Calculated properties

- Ti3Si3C5 (Cm): GGA-PBE D(E) averaged from about 0.4 eV below to about 0.4 eV above E_F 0.248 states/eV per atom
- ZrCrN2 (P-6): GGA-PBEsol (remark: doubtful) D(E) averaged from about 0.4 eV below to about 0.4 eV above E_F 0.405 states/eV per atom, spin polarization P close to the Fermi level 8.93 %, highest spin magnetic moment among all atomic sites 1.335 μB
- Sc4Ir7Co (C2/m), +0.8% uniaxial strain along [001]: GGA-PBE D(E) averaged from about 0.4 eV below to about 0.4 eV above E_F 0.849 states/eV per atom
- Ta6NbC7 (Immm), +0.5% biaxial strain in the (001) plane: r²SCAN D(E) averaged from about 0.4 eV below to about 0.4 eV above E_F 0.310 states/eV per atom, E(ε) − E(0) 1.233 meV per atom, half-trace of the in-plane stress tensor (compression negative) 3.520 GPa